reidite (ZrSiO4) [I41/a], Zn substituting for Si, 1 in 8 by DD-RSH-CAM (remark: doubtful: the k-mesh, or the interpolation on it, may be too coarse) => theoretical gap between filled and empty levels 0.904 eV
BaPbHf2O6 [No. 44], N_O (site 1 of 3), 1/18 substitution by HSE (remark: doubtful: the step to a band edge, which was taken from another method's bands, may not hold here) => theoretical gap between filled and empty levels 1.264 eV
ordered Ge0.7Si0.3 [No. 119], V_Ge^{0} (site 3 of 4), 50-atom simulation cell by vdW-DF3-opt1 => theoretical gap between filled and empty levels 0.000 eV
InGa2As3 [No. 157] by optB86b-vdW => theoretical gap between filled and empty levels 0.000 eV
Zn2MnPN4 [No. 42], Ge_P, 1/4 substitution by HSE => theoretical gap between filled and empty levels 0.000 eV
Pb2PdCl6 [P21/c], Br substituting for Cl (site 3 of 3), 8.33% Br by TASK => theoretical gap between filled and empty levels 1.887 eV
Cs2H2SSe [No. 1], V_H^{0} (next to 1 S), 36-atom simulation cell by DD-r²SCANH => theoretical gap between filled and empty levels 3.491 eV, net spin moment of the cell 1 μB
AgFeI4 [I-4], Se substituting for I, 25% Se by WC (remark: not the ground state) => theoretical gap between filled and empty levels 0.000 eV